DFT results

ZnGaON (Pca21), (110) surface, ending in GaN over ZnO, from the bulk band edges | r²SCAN | IP 6.12 eV
(1 0 0) SrB4O7 surface (Pmn2_1), outermost layer SrO, subsurface B, from the bulk band edges | r²SCAN | IP 5.03 eV
(1 1 1) La7GdO12 surface (I2_12_12_1), outermost layer 3 O, subsurface 3 O and 3 O, from the bulk band edges | HSE06 | IP 6.05 eV
(0 0 1) Pr4N2Te3 surface (Pnma), outermost layer Te, subsurface Pr, from the bulk band edges | r2SCAN+rVV10 (remark: 4f levels left out) | IP 4.24 eV
(0 0 1) α-Ga4GeO8 surface, outermost layer O, subsurface Ga, from the bulk band edges | r²SCAN | IP 8.30 eV
MnAlSi (I4mm), (001) surface, ending in Si over Mn, from the bulk band edges | r²SCAN | IP 4.92 eV
(01-15) Th3N4 surface (R-3m), outermost layer N, subsurface ThN, from the bulk band edges | r²SCAN | IP 3.42 eV
(0 0 1) NaMgAs surface (P4/nmm), outermost layer Na, subsurface As, from the bulk band edges | r²SCAN | IP 3.06 eV
(0 0 1) KSb2(PO4)(SO4)2 surface (P-1), outermost layer O, subsurface S, 2 O, O and K, from the bulk band edges | r²SCAN | IP 8.60 eV
magnesioferrite (MgFe2O4), (3 1 0)-oriented surface, outermost layer a half-occupied layer of FeO2, subsurface O, from the bulk band edges | r2SCAN+U | IP 6.25 eV
(1 1 0) C12H12F4O8Zn surface (P-1), outermost layer H, subsurface H3O3, from the bulk band edges | r2SCAN+rVV10 | IP 6.23 eV
(11-20) NaSr3NbO6 surface (R-3c), outermost layer 2 Sr, subsurface 2 O, from the bulk band edges | HSE06 | IP 4.53 eV
(0 1 0) In3PS3 surface (Pmn2_1), outermost layer InS, subsurface S, InS and InP, from the bulk band edges | HSE06 | IP 7.00 eV
(0 0 1) LuWO4Cl surface (P-1), outermost layer O, subsurface W, from the bulk band edges | HSE06 | IP 9.21 eV
(1 1 2) LiGdCl4 surface (I4_1/a), outermost layer Cl, subsurface 2 Cl, from the bulk band edges | r²SCAN | IP 8.09 eV
(1 0 0) Ni(N2H5)2(SO4)2 surface (P-1), outermost layer O (out of SO2), subsurface H, SO (out of SO2) and O, from the bulk band edges | r2SCAN+U+rVV10 | IP 7.92 eV